Calculated properties

Task: estimate the scalar-relativistic Hartree-Fock result for a pair of neutral C and Ga atoms in vacuum (lowest electronic state found, relative to the separate atoms) (remark: not checked against measurements).
Answer: interaction energy at a separation of 0.4 Å 767.2 eV, interaction energy at a separation of 0.45 Å 545.7 eV, interaction energy at a separation of 0.5 Å 390.9 eV, interaction energy at a separation of 0.6 Å 212.2 eV, interaction energy at a separation of 0.7 Å 123.9 eV and interaction energy at a separation of 0.8 Å 76.47 eV

Q: What does rev-vdW-DF2 give for the surface reaction AlH2(N(CH3)3)(ads) → AlH2(ads) + N(CH3)3(ads) on Ir(111)?
A: The Al-N separation at the saddle point for the dissociating bond is 3.37 Å, the imaginary frequency of the transition state (magnitude, rigid slab) is 75 cm^-1, the total net Bader charge of the adsorbed species in the TS geometry is 1.11 e and the ZPE correction to the forward barrier is -0.11 eV.